PBE0-D3(BJ)//ωB97X-D3(BJ) run on post-reactive complex for TaHI4 + SiH4 → TaH2I3 + SiH3I (ligand exchange, gas phase), multiplicity = 1 (remark: not checked against measurements) finished: 298 K enthalpy referenced to the isolated reactants = 33.3 kJ/mol
r2SCAN run on Bi-substituted β-Ga2O3 (C2/m, Bi on Ga sites, Bi/(Bi+Ga) = 8.33 at.%, 3.2×10²¹ cm⁻³), ordered array of neutral impurities, 6 nearest-neighbor O, pure host's r2SCAN lattice, spin-orbit coupling neglected (remark: not checked against measurements; one dopant per cell can't show mixed charge states) finished: free-carrier-to-dopant ratio n_free/N_dop (carriers in host bands) = 0.00
r2SCAN run on single interstitial Pd atom in a-Cu50Zr50, seeded in the largest open-volume sites and relaxed, site-averaged (remark: a learned potential made the glass) finished: net atomic charge of Pd at its resting site from Bader analysis = -1.68 e, V_Bader(Pd) at the energy minimum = 22.2 Å3, on-site magnetic moment of palladium in its relaxed configuration = 0 μ_B, nearest-neighbor distance of Pd in the relaxed structure = 2.51 Å
r2SCAN ΔSCF run on C (space group Fd-3m, #227), (Al_C + Si_C) complex, charge +1, atom: C with 3 C at 1.52 to 1.54 Å and 1 Si at 1.79 Å, 1.8 Å from the defect (remark: such values missed their lab check; one k-point can split like atoms by about 0.3 eV) finished: C 1s core-level shift (CLS) referenced to the ideal bulk crystal = -0.68 eV, initial-state contribution to the C 1s core-level shift relative to the perfect crystal = -0.65 eV, final-state term of the C 1s CLS (referenced to the defect-free bulk) = -0.03 eV
r2SCAN on HSE06 geometries run on bixbyite Y2O3, Ge_Y, charge 0, spin 1/2, on the Y site with 6 O at a mean 2.28 Å, about C3 symmetry, nucleus: O with 3 Y at 2.17 to 2.23 Å, 2.62 Å from the atom with the most spin, mean of 3 alike (remark: this charge is never the stable one; in a test radical the isotropic part was over 25% off the all-electron value) finished: ¹⁷O isotropic hyperfine coupling constant = -41.7 MHz, ¹⁷O anisotropic hfi parameter (A∥ − a)/2 = -8.85 MHz
ωB97M-V/SMD//B3LYP-D4 run on aqueous Si–N bond cleavage in Si(NHSiH3)2F-NHSiH3 (Si3N4 cluster model) by H2O with the assistance of H3PO4, 3 extra explicit H2O, [etchant] = 1 M, associative pathway (remark: this method missed its lab check) finished: electronic energy of the seventh transition state relative to the separated reactants (Si-N breaks) = -27.6 kJ/mol
optB88-vdW//rev-vdW-DF2 run on CH3CH(CH3)NCCH3* → CH3CH(CH3)NCCH2* + H* on Al/Cu-terminated η2-CuAl(001) (axes b < c < a) (remark: the same calculation in rev-vdW-DF2 missed its lab check) finished: forward activation barrier from the adsorbed reactant = 1.05 eV
r2SCAN+rVV10 run on substrate-free HfO2 film with a thickness of 10 cation layers, cut parallel to the (111) plane of the polar Pca21 crystal, uncapped clean surfaces, c-axis polar (remark: not checked against measurements) finished: avg. O bond length (O CN = 2, negative polar face) = 1.98 Å, mean net atomic charge from Bader analysis for oxygen bonded to 2 cations on the face at the negative end of the polarisation = -1.25 e, avg. O bond length (O CN = 3, negative polar face) = 2.13 Å, mean net atomic charge from Bader analysis for oxygen bonded to 3 cations on the face at the negative end of the polarisation = -1.33 e, avg. O bond length (O CN = 4, negative polar face) = 2.19 Å, mean net atomic charge from Bader analysis for oxygen bonded to 4 cations on the face at the negative end of the polarisation = -1.33 e
r2SCAN ΔSCF run on a-InGaZnO4 (low density, 5.53 g/cc), nearest metal to an H on metal at an O vacancy holding one H (charge -1; with two electrons trapped on metals) (remark: not checked against measurements; a learned potential made the glass; some sites may ionize in a larger cell; some sites aren't minima in HSE06; most sites are probably less stable than at charge +1) finished: In 3d XPS BE shift variability between sites where the probed atom is In (1 SD, n = 4) = 0.13 eV
RPBE on rescaled r2SCAN geometries run on Mo (space group Im-3m, #229), Ru-S complex formed by replacing two Mo atoms with one Ru and one S, supercell size: 108 sites (remark: the same calculation in r2SCAN missed its lab check on indium's pairs in Cu and Ag) finished: E_bind for the most energetically favourable geometry found (positive if bound) = 0.323 eV
r2SCAN+rVV10 run on a 3-atom Ti cluster on monolayer WS2, lowest form found, unreacted with the surface (remark: this method missed its lab check; the intact adatom is only metastable; rests on an intact structure that is metastable against reacting with the surface) finished: energy per atom to break the cluster up completely into isolated adatoms on the surface = 1.28 eV, adatom detachment energy (one atom, final state an isolated adatom) = 2.71 eV
rev-vdW-DF2 run on clean α-Al2O3(1-102) surface, ordered monolayer of the sulfonic acid C6H6O3S (R-SO3H → RSO3* + H*, R = phenyl, H* on a surface anion), 4.11 molecules per square nanometre, with 2 in the computational cell (remark: not checked against measurements) finished: average reaction energy per adsorbate (uncoated surface and gas as reference, negative = favourable) = -3.62 eV, reaction energy per unit area relative to the uncoated surface and gas-phase molecules (negative = favorable) = -14.9 eV/nm²
HSE06 run on Si monovacancy in the vicinity of the Si0.5Ge0.5(001)/SiO2 interface with Si0.5Ge0.5 biaxially strained to the Si lattice parameter, distance 7.9 Å into Si0.5Ge0.5 from interface 1, 2 Ge + 2 Si coordinated site, EF at VBM of Si0.5Ge0.5, elemental Si reference (remark: one site in one model; the defect moves or rebonds away from this site; not checked against measurements) finished: E^f (q = -3) = 4.97 eV
r2SCAN+rVV10 run on wurtzite AlN with Mg on 12.5% of the cation sites and W on 4.17% of the cation sites, stress-free, one quasi-random Al40Mg6W2N48 cell, uniform polarization reversal through the layered hexagonal structure finished: average relative displacement of anions and cations on polarization reversal = 1.131 Å, path-averaged Z* per anion = -3.00 e
PBEsol run on perovskite SrHfO3 with 2 Sn for Hf in 8 formula units, one quasi-random cell, stress-free, space group P21/m, pseudocubic axes a ≤ b ≤ c, single domain at 0 K and fixed strain (remark: the same calculation in r2SCAN+rVV10 missed its lab check) finished: lowest principal static dielectric constant = 22.9, intermediate principal component of the diagonalized static dielectric tensor = 26.3, ε_static (largest eigenvalue) = 27.2
r2SCAN+rVV10//rev-vdW-DF2 run on decomposition of chemisorbed or physisorbed CH2C(O)CHCC to surface-bound CHC(O)CHCC and H on Al/Ru-terminated RuAl(110) (remark: the same calculation in rev-vdW-DF2 missed its lab check; the slab's lower magnetic state isn't used) finished: forward activation barrier from the adsorbed reactant = 0.69 eV
r2SCAN+rVV10 run on surface-hydroxylated m-ZrO2(-111) having 4.5 bridging hydroxyls (OH) per nm² and then taking up 0.8 HCl/nm², 1.33 nm² slab cell (remark: a rebuilt layer, which a real surface needn't reach; from a provisional projection) finished: ICOHP(H-O), mean for added H bonded to 1 O = -8.58 eV, mean ICOBI per H–O bond, added H with 1 O neighbors = 0.66
RPBE on r2SCAN geometries run on TiC (space group Fm-3m), In migration by the vacancy mechanism, on C's site, paired with a vacancy of C (remark: the same calculation in r2SCAN missed its lab check) finished: activation energy for diffusion with a frozen-in vacancy concentration = 2.73 eV
r2SCAN+rVV10 run on pristine Cu(110), band of the rock of CH3 bonded to N (the highest in wavenumber of 4 such; one mode per cell) at the reacting site after the step SiMe3(NMe2) → SiMe3* + NMe2*, 1.1 nm² per periodic cell (remark: the product may have lower forms) finished: relative weight of the specified vibration in the band = 79 %
HISS run on Ga vacancy with added 3 H near the interface of SiO2 on the polar faces of GaN, in the GaN, 3.3 Å away from interface 1 with SiO2, gallium face (0001) (remark: one site in one model; a broken-symmetry spin state; not checked against measurements) finished: E_bind(3 H) referenced to free atoms, positive for binding, q = +1 for both initial and final states = 13.92 eV
RPBE//r2SCAN+rVV10 run on initially clean Si(111)-(2×2) adatom–rest-atom surface after adsorption of 11.7 I atoms per nm², reaction HI(g) → I(surface) + 1/2 H2(g), 1.53 nm² slab cell (remark: r2SCAN+rVV10 missed its lab check on metals; a rebuilt layer, which a real surface needn't reach) finished: avg. reaction energy, zero to current coverage = -0.66 eV
r2SCAN run on non-crystalline In–Ga–Zn oxide with [In]:[Ga]:[Zn] = 1:3:6, Zn atom (bonded to 3 O; to 4 O without the defect; 1.92 Å from the defect) at an O vacancy (charge 0; the missing O was bonded to 1 Ga and 3 Zn; nearest metals Zn at 1.7 Å, Zn at 1.7 Å, Zn at 1.9 Å, Ga at 2.1 Å and Ga at 3.3 Å) (remark: such values missed their lab check; a learned potential made the glass) finished: ⁶⁷Zn NQCC (C_Q) = 17.5 MHz, electric-field-gradient (EFG) asymmetry η = 0.77
r2SCAN run on amorphous In-Zn oxide (In:Zn = 1:2), 48 Zn atoms, defect-free, quenched sample 4 (remark: not checked against measurements; a learned potential made the glass) finished: atom-to-atom spread (1σ) of the initial-state Zn 1s shift = 0.26 eV, lowest Zn 1s binding energy relative to the mean over Zn atoms (initial state) = -0.56 eV, highest initial-state Zn 1s binding energy minus the mean for the same atoms = 0.76 eV
r2SCAN+rVV10 run on (101) face of α-cristobalite (SiO2) bearing 4.9 single silanols (≡Si–OH) per square nanometre, reaction O-InMe2* + N2O → O-InMe(OMe)* + N2 (oxidant's insertion; following O-H* + InMe3 → O-InMe2* + CH4; the grafted In is bonded to one O and one OH of the surface), A_cell = 1.63 nm² (remark: not checked against measurements) finished: adsorption energy E_ads of the reactant (negative = exothermic) = -0.29 eV, reaction energy from separated reactants to separated products = -2.61 eV, reaction energy ΔE from non-interacting reactants to adsorbed products, desorption not included = -2.78 eV, volatile by-product desorption energy = 0.17 eV